1. Ta2N (tantalum heminitride) [P-31m, No. 162], interstitial Br (Br_i) diffusion, Br adjacent to 5 Ta and 3 N at the highest saddle of the three-dimensional diffusion path, with host Ta shifted out of lattice positions: DFT-r2SCAN QTAIM atomic charge q(Br) -0.64 e, volume of the Br atom's Bader basin 15.6 Å3
2. TiAl3 [I4/mmm], interstitial Br, most stable site, Br takes a site of Al and pushes that atom out, Br next to 6 Al and 3 Ti, host Al displaced off the lattice sites: DFT-r2SCAN QTAIM atomic charge q(Br) -1.20 e, volume of the Br atom's Bader basin 22.1 Å3